Computed values

orthorhombic perovskite AlO3Sc(100) surface, 5.2 Å thick by HISS => ionisation energy 7.51 eV
Ir by optB88-vdW => DOS within ~0.4 eV of EF 0.946 states/eV per atom